Compound  Space group  Case  Functional  Remark  Result
S vacancy with added Cl near the interface of amorphous Al2O3 on monolayer MoS2  -  1L-MoS2 side of interface 1, defect-interface separation 1.5 Å  HISS  one site in one model; the same calculation in HSE06 missed its lab check  +1/0 transition energy above the valence-band top of single-layer MoS2 1.40 eV; 0/-1 transition energy above the valence-band top of single-layer MoS2 1.92 eV
Ti  No. 194  migration of the S interstitial, direction of maximum diffusivity, which lies in the (001) plane  PBEsol + harmonic transition-state theory on rescaled r2SCAN geometries and vibrations  not checked against measurements  log10 of the diffusion coefficient in m²/s at 100 °C -19.0; log10 of the diffusion coefficient in m²/s at 400 °C -13.1; log10 of the diffusion coefficient in m²/s at 800 °C -10.4; diffusion Ea (local Arrhenius slope, 400 °C) 0.97 eV; base-10 logarithm of the Arrhenius prefactor for diffusion in m²/s at 400 °C -5.8
Al7 Ga1 N8  No. 8  Sr incorporated on the Al sublattice, chemically ordered alloy, 2a site, 4 N neighbors, mean bond length 1.90 Å  DD-RSH-CAM  a lower state may be missing; this method missed its lab check  transition level ε(2+/1+) measured from the VBM 0.68 eV; transition level ε(2+/1+) measured down from the CBM 5.31 eV; transition level ε(1+/0) measured from the VBM 1.35 eV; transition level ε(1+/0) measured down from the CBM 4.64 eV; transition level ε(0/1-) measured from the VBM 1.98 eV; transition level ε(0/1-) measured down from the CBM 4.00 eV
amorphous ternary oxide containing indium and gallium in a mole ratio of 1 to 2  -  Ga atom (bonded to 4 O; to 5 O without the defect; 2.55 Å from the defect) at an O vacancy (charge 0; the missing O was bonded to 2 In and 2 Ga; nearest metals Ga at 1.5 Å, In at 1.8 Å, In at 2.2 Å, Ga at 2.5 Å and Ga at 3.7 Å)  r2SCAN  such values missed their lab check; a learned potential made the glass  ⁷¹Ga QCC (C_Q) 23.5 MHz; quadrupolar asymmetry parameter ηQ 0.15
CaMgSi2O6 (amorphous)  -  reaction Si-O + NH3 → Si-NH2 + H-O of one molecule with one Si-O bond, min. found across such bonds  PBE0-D3(BJ) on r2SCAN+rVV10 geometries  the same calculation in r2SCAN+rVV10 missed its lab check on reaction energies; a learned potential made the glass; the search is unsure in glasses with a metal  ΔEr with respect to the isolated gas molecule and the empty glass host (exothermic if < 0) -0.13 eV
aqueous cleavage of the Si-C bond of Si(OH)2F-CH2SiH3 (a cluster model of SiC or SiCO) by HF with H3O⁺  -  3 extra explicit H2O, [preassociated etchant] = 1 M, associative mechanism  ωB97M-V/C-PCM//B3LYP-D4  this method missed its lab check  overall free-energy barrier ΔG‡ (25 °C, largest climb from the reactants or any earlier minimum) 152.8 kJ/mol; log10(k_Eyring/s⁻¹) per bond at 25 °C with 1 mol/L pre-associated etchant -14.0
amorphous In-Zn oxide (In:Zn = 1:1)  -  O atom (bonded to 3 In and 1 Zn; 3.06 Å from the defect) at interstitial H (charge -1; as H on metal; nearest metals Zn at 1.6 Å, In at 1.9 Å, Zn at 2.2 Å, In at 3.2 Å and In at 3.2 Å)  HSE06 on r2SCAN geometries  such values missed their lab check; a learned potential made the glass; usually not the lowest form at this charge  NQCC C_Q for ¹⁷O -1.90 MHz
CaF2(111) surface  -  ligand transfer F* + SiCl2(CH3)2 → Cl* + SiFCl(CH3)2, which hands Cl to a top Ca atom (originally bonded to 7 F), 1.52 nm² surface cell  transition-state theory on RPBE//r2SCAN+rVV10  r2SCAN+rVV10 missed its lab check on barriers; a lower path may exist  log10 of the reaction rate per free site (s⁻¹) from the gas at 1 Torr and 150 °C -15.5; log10 of the reaction rate per free site (s⁻¹) from the gas at 1 Torr and 250 °C -12.5; log10 of the reaction rate per free site (s⁻¹) from the gas at 1 Torr and 350 °C -10.5
reaction Ru(acac)2(CO)2* → Ru(CH3C(O)CHC(CH2)O)(acac)(CO)2* + H* on Ru(10-15) precovered with 8.9 H per nm²  -  1.69 nm² cell, acac: acetylacetonate  optB88-vdW//rev-vdW-DF2  the same calculation in rev-vdW-DF2 missed its lab check on clean surfaces' barriers  activation barrier relative to the adsorbed reactant 0.82 eV
gaseous GaCl2(OCH2CF3)  -  name: dichloro(2,2,2-trifluoroethoxo)gallium  binary-encounter-Bethe (BEB) theory on G0W0 levels//ωB97X-D3(BJ)  not checked against measurements  electron kinetic energy at the ionisation cross-section peak (E_peak) 92 eV
fluorinated MgO(111) with 13.1 bridging fluorine atoms per nm², after uptake of 4.4 HF per nm²  -  removal of one surface atom as MgF2(g), 0.92 nm² surface cell  rev-vdW-DF2//r2SCAN+rVV10  not checked against measurements; a rebuilt layer, which a real surface needn't reach; an upper bound  energy of removal at the most favourable site found, using surface ligands where any are needed 4.61 eV
monoclinic HfO2  -  Y incorporated on the Hf sublattice paired with Ti incorporated on the Hf sublattice, most stable geometry for each charge state  DD-r2SCAN  the pair may not be bound; the supercell may bias an open shell's anisotropy; not checked against measurements  rate of change of the formation energy with equibiaxial tensile strain in (001), charge -2, Fermi level at the top of the valence band -144 meV/%; formation energy change per unit tensile strain under [100] uniaxial stress, q = -2, EF at the valence band maximum -118 meV/%
clean GaP(110) slab  -  etch step SF4(g) → F (on 1 Ga) + SF3 (on 1 P) (SF4 breaking its S-F bond), 1.25 nm² surface cell  r2SCAN+rVV10  not checked against measurements; a lower path may exist; no saddle was found  reaction barrier with respect to the path's starting point 0.00 eV
cyclo[CH2CH2CH2CH2CH2] adsorbed on Al-terminated D023-ZrAl3(110)  -  -  detailed balance with unit sticking on rev-vdW-DF2  this method missed its lab check on binding energies  log10 of the rate constant for desorption in s⁻¹ at 200 °C 11.7; log10 of the rate constant for desorption in s⁻¹ at 300 °C 12.3; log10 of the rate constant for desorption in s⁻¹ at 400 °C 12.7
cleavage of the Si–O bond in Si(CH3)2(OH)-OSi(OH)3, a molecular model of low-k organosilicate glass, by the F⁻ ion in water  -  microsolvated by 3 extra waters, 1 mol/L etchant, associative route  ωB97M-V/SMD//B3LYP-D4  this method missed its lab check  Gibbs free energy of the reactant complex relative to the separated reactants at 25 °C 5.5 kJ/mol; free energy of the adduct intermediate relative to the isolated reactants at 25 °C 52.8 kJ/mol; G_rel(TS2) at 25 °C (Si–O bond rupture, isolated reactants = 0) 70.0 kJ/mol; relative Gibbs energy of the post-reaction complex (25 °C, separated reactants as zero) 32.5 kJ/mol
amorphous AlN with one added Ag atom  -  defect charge -1, EF at mid-gap, mean over cells (lowest-energy site in each)  r2SCAN  not checked against measurements; a learned potential made the glass  solution energy with bulk silver as the reference state 2.83 eV; solution energy relative to a free silver atom -0.04 eV
hydroxylated α-Al2O3(1-102), with 4.1 terminal OH and 4.1 bridging OH per nm²  -  band of the antisymmetric C-H stretch of CH3 bonded to Si (6 modes per cell) at the reacting site after the step O-H* + SiMe3(NMe2) → O-SiMe3* + HNMe2, 1.2 nm² cell  r2SCAN+rVV10  such values missed their lab check in r2SCAN+rVV10; the product may have lower forms  mean harmonic wavenumber weighted by IR intensity 3076 cm⁻¹; anharmonic frequency (Morse estimate) 2948 cm⁻¹; harmonic wavenumber after deuteration (H → D) 2274 cm⁻¹
O vacancy in a-InGaZnO4 (quench rate 270 K/ps)  -  168-atom supercell, sample 8  DD-PBE0 + transition-state theory with r2SCAN prefactors  a learned potential made the glass; not checked against measurements; corrected for the glass's own relaxation  log10 of the defect diffusion coefficient in cm²/s for charge state +2 at 100 °C -17.3; log10 of the defect diffusion coefficient in cm²/s for charge state +2 at 200 °C -14.0; log10 of the defect diffusion coefficient in cm²/s for charge state +2 at 300 °C -11.9; log10 of the defect diffusion coefficient in cm²/s for charge state +2 at 400 °C -10.5
H-terminated Ge(001)-(2×1)  -  reaction GeH4(g) + H* → GeH3* + H2(g) (exchange with a surface group; the molecule's Ge atom gives one of its own H atoms to the leaving group, and takes the surface's) at a surface Sn atom next to Ge, 2.56 nm² surface cell  rev-vdW-DF2//r2SCAN+rVV10  not checked against measurements; the path's product lies well above the lowest  reaction energy from separated reactants to separated products 0.35 eV; E_rxn with the gaseous product still adsorbed, relative to the separated reactants 0.31 eV; ΔE_des of the gaseous product 0.04 eV
zincblende InP  No. 216  C incorporated on the P sublattice paired with C incorporated on the P sublattice, charge +1, spin 1/2, about Cs symmetry, nucleus: P with 4 In at 2.54 to 2.60 Å, 2.56 Å from the atom with the most spin, mean of 2 alike  r2SCAN on HSE06 geometries  this charge is never the stable one  N↑ − N↓ in the atom's Voronoi cell 0.049 electrons
diffusion of the pair of substitutional Zn and a vacancy on Al sites in bulk Al3Sc  -  -  r2SCAN  this method missed its lab check  migration energy 1.08 eV
a-In–Ga–Zn–O with cation ratio In:Ga:Zn = 1:1:2  -  O atom (bonded to 2 In, 1 Ga and 1 Zn; 3.65 Å from the defect) at interstitial H (charge -1; as H on metal; nearest metals Ga at 1.6 Å, In at 2.2 Å, Zn at 2.6 Å, Zn at 2.7 Å and Ga at 3.6 Å)  r2SCAN  such values missed their lab check; a learned potential made the glass; usually not the lowest form at this charge; includes a lasting rearrangement of the glass  NQCC C_Q for ¹⁷O 2.84 MHz; quadrupolar asymmetry parameter ηQ 0.58
bilayer of GaSe-type GaInS2 (S-Ga-In-S from the bottom) on SnSe2 in AbC BaaB stacking  -  stacking written from the bottom layer up, anion sites capitalized, lattice mismatch fully accommodated by strain  rev-vdW-DF2 with spin-orbit coupling  not checked against measurements  calculated band gap 0.54 eV
fluorinated monoclinic ZrO2(001) with a bridging-F coverage of 7.5 nm⁻²  -  recoil ejection of Zr from the surface, kick along the outward normal to Zr, 4 Zr-O and 2 Zr-F bonds to the surface, 1.14 Å below the highest atom, 1.07 nm² cell at 0 K, one trajectory at 13.94 eV recoil  r2SCAN molecular dynamics  -  change in potential energy ΔU at t = 141.26 fs 9.72 eV; change in potential energy ΔU at t = 186.18 fs 9.80 eV; change in potential energy ΔU at t = 235.54 fs 10.22 eV